First-principles data

| Crystal | Case | Functional | Remark | Energy of the electron-impact ionisation cross-section maximum [eV] |
|---|---|---|---|---|
| gaseous InMe2(NHtBu) | name: (tert-butylamido)dimethylindium | binary-encounter-Bethe (BEB) theory on G0W0 levels//ωB97X-D3(BJ) | not checked against measurements | 73 |
| gaseous OEt | name: ethoxyl radical | binary-encounter-Bethe (BEB) theory on G0W0 levels//ωB97X-D3(BJ) | not checked against measurements; a structure keeps a stray imaginary mode | 82 |